Simulation summary

## GaSb, Be_Ga, most favourable atomic arrangement for each defect charge
DD-r2SCAN results
remark: not checked against measurements
principal value of the isotropic elastic dipole tensor, P, for q = -1 and EF = E_VBM (positive = expansive): -5.4 eV

## GaAs, Moᵢ, most favourable atomic arrangement for each defect charge
DD-r2SCAN results
triply degenerate eigenvalue of the elastic dipole tensor (q = 0, > 0 for dilatation of the crystal): 3.5 eV

## GaP, Zr_Ga, most favourable atomic arrangement for each defect charge
DD-r2SCAN results
remark: not checked against measurements
principal value of the isotropic elastic dipole tensor, P, for q = +1 and EF = E_VBM (positive = expansive): 8.0 eV

## ZnTe in F-43m, Ge on Zn's site, in its lowest form at each charge
HSE06 results
remark: not checked against measurements
principal value of the isotropic elastic dipole tensor, P, for q = +1 and EF = E_VBM (positive = expansive): 4.2 eV

## 3C-SiC, Sc_Si, most favourable atomic arrangement for each defect charge
DD-r2SCAN results
remark: not checked against measurements
principal value of the isotropic elastic dipole tensor, P, for q = -1 and EF = E_VBM (positive = expansive): 14.9 eV

## zinc-blende ZnS in F-43m, Ti on Zn's site, in its lowest form at each charge
r²SCAN results
remark: not checked against measurements
triply degenerate eigenvalue of the elastic dipole tensor (q = 0, > 0 for dilatation of the crystal): 3.6 eV